We ran GGA-PBEsol on MnCrN₂F₂ (Cmm2) (2/2 superlattice) and found that its mean distance from Mn to its 6 nearest neighbours is 2.007 Å.